Computed values

Formula	Space group	System	Functional	Remark	Result
hexagonal MnFeP	#189	-	r²SCAN	-	formation energy -0.54 eV per atom
Ca4Cd2As2Se3	#164	-	r2SCAN+rVV10	-	formation energy -1.60 eV per atom
Ba2AcZr3AsO8	#129	-	r²SCAN	-	volume 16.6 Å³ per atom
ScHf2Ge3	#62	(0 0 1)-oriented surface	r²SCAN	-	surface energy 1.28 J/m²
Zr2TiN4	#62	(1 0 0)-oriented surface	r²SCAN	-	surface energy 1.51 J/m²
LaYI2Cl4	#38	-	an estimate of Ce³⁺'s light (r2SCAN+U ΔSCF and a learned potential's force constants, scaled to measurement)	-	estimated energy of Ce³⁺'s 5d-4f emission 2.90 eV
BeZnSi2As4	#7	-	r²SCAN	-	density 4.43 g/cm³; energy above competing phases 17 meV/atom; cohesive energy 3.53 eV/atom
Sr3SnS4	#47	(1 0 2)-oriented surface	r2SCAN+rVV10	-	ionization energy 3.69 eV
Nb2Mn4Si5	#72	(0 1 1)-oriented surface	r²SCAN	-	adsorption energy of whole NH3 in r2SCAN -1.37 eV
FeAl7Ta16O48	#65	-	r²SCAN	-	density 8.35 g/cm³; energy above competing phases 53 meV/atom; cohesive energy 7.10 eV/atom; states at Fermi level 0.00 per eV per atom
Sr4ThO2(O2)4	#87	-	HSE	-	calculated least direct gap 3.08 eV; calculated band gap with spin-orbit coupling 3.06 eV
Hf6C5H	#12	-	r²SCAN	-	density 12.53 g/cm³; energy above competing phases 14 meV/atom; cohesive energy 7.60 eV/atom; states at Fermi level 0.26 per eV per atom
LiCuO2	P21/c	-	r²SCAN	-	shear modulus 61 GPa; Young's modulus 149 GPa
Ag4HgGe2S7	#9	-	DD-RSH-CAM with spin-orbit coupling	-	calculated excess of the least direct gap over the band gap by DD-RSH-CAM 0.10 eV
Ba3Lu2O6	#139	-	HSE	-	calculated band gap 3.87 eV
Si7B5C7	#8	-	r²SCAN	-	electronic permittivity by r2SCAN 6.78
SiB31P32	#215	-	r2SCAN+rVV10	-	formation energy -0.45 eV per atom
Zr3Si2As4	P4/nmm	-	r²SCAN	-	formation energy -0.85 eV per atom
La4InTe3	Pm-3m	(100) surface	RPBE	-	adsorption energy of N by RPBE -0.44 eV
CaMg3Be4Si8P16	#1	-	LAK	-	formation energy -0.43 eV per atom
Cd30SnSe21S11	Cm	interstitial Ag	r2SCAN+rVV10	may include the filling of a band	binding energy of one added Ag atom 0.18 eV
AgAuSe	#12	-	r2SCANh	-	volume 22.5 Å³ per atom
LaTiGe3	#194	(10-12)-oriented surface	r²SCAN	-	surface energy 1.28 J/m²
Si2C2H	P3m1	-	r2SCAN+rVV10	-	magnetic moment 0.00 μB per atom